HSE06 hybrid DFT predicts that Al_Ti in tetragonal strontium titanate (charge +1, spin 1, about C1 symmetry, nucleus: Sr with 12 O at 2.66 to 2.86 Å, 2.84 Å from the atom with the most spin) (remark: some of the distortion may be the host's own; the isotropic part lacks core polarization) has an isotropic ⁸⁷Sr hyperfine coupling a of 3.13 MHz and an axial ⁸⁷Sr hyperfine coupling b (A∥ = a + 2b) of -0.16 MHz.